## Na₉CeSi₄S₁₂ (C2)
DFT-r2SCAN results
distance between the nearest silicon and sulfur atoms: 2.11 Å
distance between the nearest sodium and sulfur atoms: 2.77 Å
distance between the nearest cerium and sulfur atoms: 2.89 Å

## Y2MnCrO6 (P21/c)
r²SCAN+U results
elastic constant C46: 1.4 GPa

## La₃CuAl₂O₉ (P3̄m1)
DFT-r2SCAN results
distance between the nearest aluminum and oxygen atoms: 1.88 Å
distance between the nearest copper and oxygen atoms: 1.95 Å
distance between the nearest lanthanum and oxygen atoms: 2.67 Å

## ZnMnCrS₄ (Imma)
DFT-r2SCAN results
Zn 3d electron count per atom (filled states): 10
Zn 3d-band center vs. EF (occupied states): -7.33 eV
Mn 3d electron count per atom (filled states): 5.2
Mn 3d-band center vs. EF (occupied states): -3.67 eV
Cr 3d electron count per atom (filled states): 4.7
Cr 3d-band center vs. EF (occupied states): -2.82 eV